Computed values

crystal	functional	remark	result
single W adatom on 1 ML pseudomorphic Ag/Mo(110)	transition-state theory on PBEsol with r2SCAN+rVV10's prefactor	not checked against measurements; the clean slab's structure differs between functionals; the added element's arrangement is assumed	rate per path of hopping in the easiest direction (25 °C) 390000 s⁻¹; rate per path of hopping in the easiest direction (100 °C) 8.5e+06 s⁻¹; rate per path of hopping in the easiest direction (250 °C) 2.8e+08 s⁻¹; rate per path of hopping in the easiest direction (400 °C) 2e+09 s⁻¹
single Cu adatom on Cu(110) with the in-plane lattice expanded by 1.5% in both directions	transition-state theory on r2SCAN+rVV10	not checked against measurements	rate per path of hopping in the easiest direction (25 °C) 2.5e+07 s⁻¹; rate per path of hopping in the easiest direction (100 °C) 2.5e+08 s⁻¹; rate per path of hopping in the easiest direction (250 °C) 3.4e+09 s⁻¹; rate per path of hopping in the easiest direction (400 °C) 1.5e+10 s⁻¹
lone indium adatom on the graphene surface	transition-state theory on r2SCAN+rVV10	this method missed its lab check on barriers; the prefactor is assumed, and may be tenfold off; only a scale, as the barrier is under 3 kT	rate per path of hopping in the easiest direction (100 °C) 5.7e+11 s⁻¹; rate per path of hopping in the easiest direction (250 °C) 1.7e+12 s⁻¹; rate per path of hopping in the easiest direction (400 °C) 3.3e+12 s⁻¹
isolated Mo adatom on Ru(0001) whose top layer contains Ta at a fraction of 1/4	transition-state theory on PBEsol with r2SCAN+rVV10's prefactor	not checked against measurements; the added element's arrangement is assumed	rate per path of hopping in the easiest direction (25 °C) 3.6e-13 s⁻¹; rate per path of hopping in the easiest direction (100 °C) 3.8e-08 s⁻¹; rate per path of hopping in the easiest direction (250 °C) 0.020 s⁻¹; rate per path of hopping in the easiest direction (400 °C) 30 s⁻¹
single Co adatom on 1 ML pseudomorphic W/Ta(110)	transition-state theory on RPBE with r2SCAN+rVV10's prefactor	not checked against measurements; the added element's arrangement is assumed	rate per path of hopping in the easiest direction (25 °C) 960 s⁻¹; rate per path of hopping in the easiest direction (100 °C) 69000 s⁻¹; rate per path of hopping in the easiest direction (250 °C) 9e+06 s⁻¹; rate per path of hopping in the easiest direction (400 °C) 1.3e+08 s⁻¹
isolated Mo adatom on W(110) whose top layer contains Zn at a fraction of 1/4	transition-state theory on r2SCAN+rVV10	not checked against measurements; the added element's arrangement is assumed	rate per path of hopping in the easiest direction (25 °C) 5.4e-15 s⁻¹; rate per path of hopping in the easiest direction (100 °C) 1.3e-09 s⁻¹; rate per path of hopping in the easiest direction (250 °C) 0.0019 s⁻¹; rate per path of hopping in the easiest direction (400 °C) 4.8 s⁻¹
isolated Mo adatom on Co(0001) whose top layer contains Ru at a fraction of 1/4	transition-state theory on r2SCAN+rVV10 with RPBE's prefactor	not checked against measurements; the added element's arrangement is assumed	rate per path of hopping in the easiest direction (25 °C) 4.3e+07 s⁻¹; rate per path of hopping in the easiest direction (100 °C) 4e+08 s⁻¹; rate per path of hopping in the easiest direction (250 °C) 5.1e+09 s⁻¹; rate per path of hopping in the easiest direction (400 °C) 2.1e+10 s⁻¹
one adsorbed Pt atom on the bare (100) surface of TiN	transition-state theory on rev-vdW-DF2 with r2SCAN+rVV10's prefactor	the same calculation in r2SCAN+rVV10 missed its lab check on barriers; only a scale, as the barrier is under 3 kT	rate per path of hopping in the easiest direction (25 °C) 1.2e+11 s⁻¹; rate per path of hopping in the easiest direction (100 °C) 1.9e+11 s⁻¹; rate per path of hopping in the easiest direction (250 °C) 3.2e+11 s⁻¹; rate per path of hopping in the easiest direction (400 °C) 4.2e+11 s⁻¹
Cu_1 on Rh(111)	transition-state theory on RPBE with PBEsol's prefactor	the same calculation in r2SCAN+rVV10 missed its lab check on barriers; only a scale, as the barrier is under 3 kT	rate per path of hopping in the easiest direction (250 °C) 2.1e+11 s⁻¹; rate per path of hopping in the easiest direction (400 °C) 3.5e+11 s⁻¹
one adsorbed Mn atom on the bare (10-10) surface of AlN	transition-state theory on rev-vdW-DF2 with r2SCAN+rVV10's prefactor	the same calculation in r2SCAN+rVV10 missed its lab check on barriers; the search for paths was incomplete; a saddle lies slightly off the traced path	rate per path of hopping in the easiest direction (25 °C) 6.8e+06 s⁻¹; rate per path of hopping in the easiest direction (100 °C) 9e+07 s⁻¹; rate per path of hopping in the easiest direction (250 °C) 1.7e+09 s⁻¹; rate per path of hopping in the easiest direction (400 °C) 8.8e+09 s⁻¹
single Co adatom on bare α-quartz SiO2(0001), closed by siloxane bridges	transition-state theory on rev-vdW-DF2 with r2SCAN+rVV10's prefactor	the same calculation in r2SCAN+rVV10 missed its lab check on barriers; the search for paths was incomplete; a saddle lies slightly off the traced path; the saddle is unconfirmed; only a scale, as the barrier is under 3 kT	rate per path of hopping in the easiest direction (25 °C) 1.9e+11 s⁻¹; rate per path of hopping in the easiest direction (100 °C) 3.3e+11 s⁻¹; rate per path of hopping in the easiest direction (250 °C) 6.3e+11 s⁻¹; rate per path of hopping in the easiest direction (400 °C) 9e+11 s⁻¹
one rhodium atom adsorbed on the bare (0001) face of β-phase Si3N4	transition-state theory on HSE06//r2SCAN+rVV10 with r2SCAN+rVV10's prefactor	the same calculation in r2SCAN+rVV10 missed its lab check on barriers; the surface is metastable, as it has a lower form	rate per path of hopping in the easiest direction (25 °C) 1.2e-20 s⁻¹; rate per path of hopping in the easiest direction (100 °C) 4.5e-14 s⁻¹; rate per path of hopping in the easiest direction (250 °C) 1.4e-06 s⁻¹; rate per path of hopping in the easiest direction (400 °C) 0.020 s⁻¹